Simulation summary

* gallium vacancy in the vicinity of the interface between a pseudomorphic Al0.25Ga0.75N layer and GaN(0001), 3.6 Å into the GaN from interface 1 (Ga-face (0001) GaN against Al0.25Ga0.75N), site bonded to 4 N: HSE06 (remark: one site in one model; this method missed its lab check) vertical level above valence band of GaN (charge 0 to -1) 1.83 eV, relaxation energy after the vertical transition (charge 0 to -1) 0.44 eV, vertical level above valence band of GaN (charge -1 to 0) 0.92 eV, relaxation energy after the vertical transition (charge -1 to 0) 0.47 eV, mass-weighted displacement ΔQ between the charge states (0/-1) 1.7 amu^½ Å
* reaction Ru(cymene)(tmm)* → Ru(cyclo[C(CH(CH3)2)CHCHC(CH2)CHCH])(tmm)* + H* on Ru(0001) precovered with 3.8 NH per nm², 1.59 nm² cell, cymene: p-cymene, tmm: trimethylenemethane: optB88-vdW//rev-vdW-DF2 (remark: the same calculation in rev-vdW-DF2 missed its lab check on clean surfaces' barriers) activation barrier from the adsorbed reactant 0.33 eV, energy of the transition state less that on the clean surface, both relative to the gas 0.71 eV
* cubic barium zirconium oxide [#221], cubic perovskite, uniaxial tensile stress along [100], all other stress components zero: r2SCAN (remark: past the first instability in r2SCAN) shortest Zr-O distance (among the unstrained crystal's neighbours, at the highest stress) 2.03 Å, longest Zr-O distance (among the unstrained crystal's neighbours, at the highest stress) 2.58 Å, shortest Ba-O distance (among the unstrained crystal's neighbours, at the highest stress) 2.88 Å, longest Ba-O distance (among the unstrained crystal's neighbours, at the highest stress) 3.28 Å
* indium gallium zinc oxide, primary O recoil, Ga/Zn-ordered layered cell with b shortest and c longest, coordinated by 2 Ga and 2 Zn, 182-atom cell, 0 K, kick direction [0.54 1 0.46], 52° off the closest bond direction, missing the In atom 4.6 Å downrange by 1.1 Å, one MD trajectory at 14.3 eV recoil energy: RPBE on r²SCAN geometries (remark: not checked against measurements) energy stored in the relaxed damage 5.22 eV